DFT results

According to r2SCAN+rVV10, the reaction Si-Si + NH3 → Si-NH2 + H-Si of one molecule with one Si-Si bond in a-SiO_x with x = 1.75 (simulation cell: Si₄₀O₇₀) (typical 2.32 Å Si–Si bond, attacked Si bonded to 3 O and 1 Si, leaving Si to 2 O and 2 Si at angles 106°, 106°, 117° to the bond, in the product) (remark: the glass is a bond-switching model; other bonds change too) has a q_Bader(attacked Si) of 3.23 e, a Bader charge of the leaving silicon of 2.66 e, a Bader effective charge of the N atom originating from the molecule of -1.71 e and a partial charge (Bader) on the transferred H of -0.68 e.

At the DFT-r2SCAN level, an O atom (bonded to 4 In; 3.57 Å from the defect) at an O vacancy with one H 2.2 Å away (charge -1; as H on metal; the missing O was bonded to 4 In; the metals nearest to the vacant site are In at 1.8 Å, In at 2.0 Å, In at 2.4 Å, In at 2.6 Å and In at 3.7 Å) in amorphous oxide with a metal composition of In:Ga:Zn = 3:1:1 (remark: not checked against measurements; a learned potential made the glass; it may ionize in a larger cell; metals trap two of the electrons, and in HSE06 such forms are almost never as stable as charge +1; without the cell's charged background, about 0.2 eV higher per unit of positive charge; with the core hole its sign may differ) shows an O 1s BE shift (initial state only) vs. mean O BE of the defect-free film of 0.28 eV and an initial-state O 1s core-level shift (CLS) from the same atom's binding energy in the pristine structure of -0.14 eV.

According to HISS, the (Fe_Ga–Nᵢ) defect complex in wurtzite gallium nitride (total magnetic moment 4 μB for q = +2 and 3 μB for q = +1) (remark: may be a broken-symmetry spin state; such values missed their lab check) has an Eem for electron capture at q = +2 (vertical, if radiative) of 2.20 eV and a vertical photoionisation energy for hole release from charge state +2 of 1.86 eV.

According to HSE06+D3(BJ), a V_O–2H complex near the a-Al₂O₃/monolayer MoS₂ interface (a-Al₂O₃ side of interface 1, d = 1.5 Å) (remark: one site in one model) has a net spin polarization N↑ − N↓ in charge state +2 of 0.00 μ_B.

At the LC-ωPBE-D3(BJ)/SMD//B3LYP-D4 level, Si-O cleavage by aqueous HO₂⁻ (O-O bond preserved) in a Si(OH)F₂-OSi(OH)₃ cluster representing SiO₂ (microsolvated by 3 extra waters, 1 mol/L etchant, associative route) (remark: this method missed its lab check; in ωB97M-V/SMD it lies below a neighboring minimum, so is no barrier from that side) shows a G_rel of the 4th TS (Si–O bond-breaking step, 25 °C, separated reactants as reference) of 6.4 kJ mol⁻¹.

At the DFT-r2SCAN level, a Ga atom (neighbours O at 1.81, 1.87, 1.87 and 1.93 Å; nearest metal Zn at 2.99 Å) in amorphous In-Ga-Zn oxide (In:Ga:Zn = 1:2:1) (defect-free, quenched sample 7) (remark: not checked against measurements; a learned potential made the glass) shows a Ga 1s BE shift (initial state only) vs. mean Ga BE of the defect-free film of 0.22 eV.

According to ωB97X-D3(BJ), gaseous As(NEt2)2(OH) (name: bis(diethylamino)(hydroxy)arsine) has a ZPVE of 8.036 eV.

According to r2SCAN + Kubo-Greenwood on PBEsol geometries, randomly placed Mo atoms on Si sites in MoSi2 (I4/mmm) (3.2 per 100 lattice sites, or 5% of the Si sites, begun with parallel moments, atoms at rest, averaged over directions) (remark: the true value may be far higher, owing to localization; the host has few or slow carriers, so it may be off severalfold; this functional tends to overestimate metals' moments; relaxed without spin) has a residual resistivity ρ_↑ of the spin channel parallel to the initial magnetic moments of 840 μΩ cm and a single-spin-channel residual resistivity ρ0 (spin antiparallel to the initial magnetisation) of 820 μΩ cm.